formula  space group  system  theory  remark  result
intermetallic Lu$_{2}$Au$_{2}$In  P4/mbm  -  r2SCAN + SOC  not checked against measurements; the lattice has imaginary phonons at 295 K in one or more functionals  ballistic conductance per area (across the (001) plane) 0.630 ×10¹⁵ S/m²; ballistic conductance per area (across the (100) plane) 0.269 ×10¹⁵ S/m²; ballistic conductance per area (across the (110) plane) 0.260 ×10¹⁵ S/m²; ballistic conductance per area (across the (101) plane) 0.599 ×10¹⁵ S/m²; ballistic conductance per area (across the (111) plane) 0.573 ×10¹⁵ S/m²; ballistic conductance per area (mean over all planes) 0.438 ×10¹⁵ S/m²
niobium boride Nb$_{5}$B$_{6}$  Cmmm  cell chosen so that a < b  DFT-HSE06  not checked against measurements  ballistic conductance per area (across the (111) plane) 0.572 ×10¹⁵ S/m²; ballistic conductance per area (mean over all planes) 0.580 ×10¹⁵ S/m²
intermetallic CaNiIn$_{4}$  Cmcm  -  r2SCAN + SOC  not checked against measurements  ballistic conductance per area (across the (001) plane) 0.436 ×10¹⁵ S/m²; ballistic conductance per area (across the (100) plane) 0.543 ×10¹⁵ S/m²; ballistic conductance per area (across the (010) plane) 0.373 ×10¹⁵ S/m²; ballistic conductance per area (across the (110) plane) 0.536 ×10¹⁵ S/m²; ballistic conductance per area (across the (101) plane) 0.516 ×10¹⁵ S/m²; ballistic conductance per area (across the (011) plane) 0.442 ×10¹⁵ S/m²
YPt2Si2  I4/mmm  -  DFT-r2SCAN  not checked against measurements; the lattice has imaginary phonons at 295 K in one or more functionals  ballistic conductance per area (across the (001) plane) 0.730 ×10¹⁵ S/m²; ballistic conductance per area (across the (100) plane) 0.617 ×10¹⁵ S/m²; ballistic conductance per area (across the (110) plane) 0.601 ×10¹⁵ S/m²; ballistic conductance per area (across the (101) plane) 0.653 ×10¹⁵ S/m²; ballistic conductance per area (across the (111) plane) 0.622 ×10¹⁵ S/m²; ballistic conductance per area (mean over all planes) 0.669 ×10¹⁵ S/m²